| crystal | space group | system | theory | remark | result |
|---|---|---|---|---|---|
| α-TeO2 | P41212 | interstitial Ag, with the pure elements as reservoirs | HSE06 | a lower state may be missing; not checked against measurements | defect formation energy E^f for a mid-gap Fermi level 2.24 eV; most stable charge state with the Fermi level at midgap 1 e; energy of formation for net charge +3 with the electron chemical potential at the VBM -0.48 eV; energy of formation for net charge +2 with the electron chemical potential at the VBM -0.38 eV; energy of formation for net charge +1 with the electron chemical potential at the VBM 0.14 eV; energy of formation for net charge -1 with the electron chemical potential at the VBM 5.39 eV |
| zincblende ZnS | - | Ar_i, chemical potentials referenced to the elemental phases | r²SCAN with HSE06 band edges | a lower state may be missing; not checked against measurements | defect formation energy E^f for a mid-gap Fermi level 4.86 eV; most stable charge state with the Fermi level at midgap 0.00 e |
| trigonal YOF | - | vanadium substituting for Y, chemical potentials referenced to the elemental phases | r²SCAN with HSE06 band edges | not checked against measurements | defect formation energy E^f for a mid-gap Fermi level 4.50 eV; most stable charge state with the Fermi level at midgap 0.00 e |
| orthorhombic Sb2Se3 | - | Pd_Sb, Wyckoff 4c, CN = 5 (Se), d_avg = 2.84 Å, μi = μi(elemental phase) | rev-vdW-DF2 with HSE06 band edges | not checked against measurements | defect formation energy E^f for a mid-gap Fermi level 0.96 eV; most stable charge state with the Fermi level at midgap 0.00 e |
| galena (PbS) | Fm-3m | Pt_i, chemical potentials referenced to the elemental phases | r²SCAN+rVV10 with HSE06 band edges | a lower state may be missing; not checked against measurements | defect formation energy E^f for a mid-gap Fermi level 1.22 eV; most stable charge state with the Fermi level at midgap 0.00 e |
| Ga7AlAs8 | F-43m | Sb_Ga, ordered-alloy cell, site 4a, As coordination number 4, mean distance to these As atoms 2.46 Å, with elemental reference states as the atomic chemical potentials | r²SCAN with HSE06 band edges | not checked against measurements | defect formation energy E^f for a mid-gap Fermi level 2.51 eV; most stable charge state with the Fermi level at midgap 1 e |
| InAlP2 | P-4m2 | Li_Al, chemical potentials referenced to the elemental phases | r²SCAN with HSE06 band edges | not checked against measurements | defect formation energy E^f for a mid-gap Fermi level 1.47 eV; most stable charge state with the Fermi level at midgap -2 e |
| Al4Sb3As | P-43m | Cd_Al, ordered structure, atoms exchanged with the bulk elements | HSE06 | not checked against measurements | defect formation energy E^f for a mid-gap Fermi level 0.77 eV; most stable charge state with the Fermi level at midgap -1 e; energy of formation for net charge -1 with the electron chemical potential at the VBM 1.48 eV |
| MgZnO2 | Pmc21 | interstitial Pd, an ordered alloy, with the pure elements as reservoirs | rev-vdW-DF2 with HSE06 band edges | a lower state may be missing; not checked against measurements | defect formation energy E^f for a mid-gap Fermi level 4.16 eV; most stable charge state with the Fermi level at midgap 0.00 e |
| rocksalt PbSe | Fm-3m | Zn_i, chemical potentials referenced to the elemental phases | rev-vdW-DF2 with HSE06 band edges | a lower state may be missing; not checked against measurements | defect formation energy E^f for a mid-gap Fermi level 0.63 eV; most stable charge state with the Fermi level at midgap 2 e |
| BiSbTe3 | P2/m | La_Sb, ordered structure, atoms exchanged with the bulk elements | HSE06 | an unsure finite-size correction; a hybrid suits this metal reservoir poorly; not checked against measurements | defect formation energy E^f for a mid-gap Fermi level -3.82 eV; most stable charge state with the Fermi level at midgap 0.00 e; energy of formation for net charge 0 with the electron chemical potential at the VBM -3.82 eV |
| Ge4Se3S | P-1 | Sn_Ge, ordered alloy, Wyckoff position 2i, coordination 1 S + 2 Se, d_avg = 2.53 Å, Δμ = 0 relative to the pure elements | rev-vdW-DF2 with HSE06 band edges | not checked against measurements | defect formation energy E^f for a mid-gap Fermi level -0.34 eV; most stable charge state with the Fermi level at midgap 0.00 e |
| Mg3CdTe4 | P-43m | Be on Cd's site, an ordered alloy, with the pure elements as reservoirs | r²SCAN+rVV10 with HSE06 band edges | not checked against measurements | defect formation energy E^f for a mid-gap Fermi level 0.49 eV; most stable charge state with the Fermi level at midgap 0.00 e |
| monoclinic As2Se3 | P21/c | Co_i, chemical potentials referenced to the elemental phases | HSE06 | a lower state may be missing; a hybrid suits this metal reservoir poorly; not checked against measurements | defect formation energy E^f for a mid-gap Fermi level -0.20 eV; most stable charge state with the Fermi level at midgap 1 e; energy of formation for net charge +2 with the electron chemical potential at the VBM -1.78 eV; energy of formation for net charge +1 with the electron chemical potential at the VBM -1.22 eV; energy of formation for net charge 0 with the electron chemical potential at the VBM 0.42 eV; energy of formation for net charge -2 with the electron chemical potential at the VBM 4.35 eV |
| orthorhombic SrBi2Ta2O9 | Cmc21 | C_O, Wyckoff 8b, 1 × Ta at ⟨d⟩ = 1.89 Å, all Δμ = 0 relative to the elements | rev-vdW-DF2 with HSE06 band edges | an unsure finite-size correction; a lower state may be missing; not checked against measurements | defect formation energy E^f for a mid-gap Fermi level -0.11 eV; most stable charge state with the Fermi level at midgap 6 e |
| HfZrO4 | Cmmm | Sc_Zr, chemical potentials referenced to the elemental phases | rev-vdW-DF2 with HSE06 band edges | not checked against measurements | defect formation energy E^f for a mid-gap Fermi level 0.47 eV; most stable charge state with the Fermi level at midgap -1 e |
| zincblende ZnSe | F-43m | Ag_i, chemical potentials referenced to the elemental phases | rev-vdW-DF2 with HSE06 band edges | a lower state may be missing; not checked against measurements | defect formation energy E^f for a mid-gap Fermi level 1.58 eV; most stable charge state with the Fermi level at midgap 1 e |
| rhombohedral Bi2Te3 | R-3m | Pd_Bi, chemical potentials referenced to the elemental phases | rev-vdW-DF2 with HSE06 band edges | not checked against measurements | defect formation energy E^f for a mid-gap Fermi level 0.96 eV; most stable charge state with the Fermi level at midgap 0.00 e |
| Pb2ZrTiO6 | R3m | P_O, Wyckoff site 9b, coordinated by 1 Zr, 1 Ti and 1 Pb at an average distance of 2.19 Å, chemical potentials set to those of the pure elements | HSE06 | an unsure finite-size correction; not checked against measurements | defect formation energy E^f for a mid-gap Fermi level 3.03 eV; most stable charge state with the Fermi level at midgap 7 e; energy of formation for net charge +7 with the electron chemical potential at the VBM -10.69 eV |
| Al8SbAs7 | F-43m | Zn_i, ordered structure, atoms exchanged with the bulk elements | HSE06 | a lower state may be missing; not checked against measurements | defect formation energy E^f for a mid-gap Fermi level 1.95 eV; most stable charge state with the Fermi level at midgap 2 e; energy of formation for net charge +2 with the electron chemical potential at the VBM 0.28 eV; energy of formation for net charge +1 with the electron chemical potential at the VBM 1.23 eV; energy of formation for net charge 0 with the electron chemical potential at the VBM 2.37 eV |
| GaAlSb2 | P-4m2 | Re_Al, ordered structure, atoms exchanged with the bulk elements | HSE06 | a hybrid suits this metal reservoir poorly; not checked against measurements | defect formation energy E^f for a mid-gap Fermi level 3.65 eV; most stable charge state with the Fermi level at midgap 0.00 e; energy of formation for net charge +1 with the electron chemical potential at the VBM 3.53 eV; energy of formation for net charge 0 with the electron chemical potential at the VBM 3.65 eV |
| trigonal Te | P3121 | interstitial Cr, with the pure elements as reservoirs | HSE06 | an unsure finite-size correction; a lower state may be missing; a hybrid suits this metal reservoir poorly; not checked against measurements | defect formation energy E^f for a mid-gap Fermi level 0.35 eV; energy of formation for net charge +2 with the electron chemical potential at the VBM -0.11 eV |
| InAl3As4 | P-43m | O_As, ordered structure, atoms exchanged with the bulk elements | rev-vdW-DF2 with HSE06 band edges | not checked against measurements | defect formation energy E^f for a mid-gap Fermi level -1.87 eV; most stable charge state with the Fermi level at midgap -1 e |
| cubic BAs | F-43m | Pd_B, chemical potentials referenced to the elemental phases | r²SCAN with HSE06 band edges | not checked against measurements | defect formation energy E^f for a mid-gap Fermi level 2.91 eV; most stable charge state with the Fermi level at midgap 0.00 e |